Calculated properties

* triclinic LiCuGa2Se3S in P1: r2SCAN+rVV10 volume per atom 21.3 Å³/atom